- orthorhombic perovskite ScAlO3: r2SCAN meta-GGA incompressibility 228 GPa; vs observed: bulk modulus 218 GPa (GdFeO3-type perovskite, isothermal, from high-pressure compression)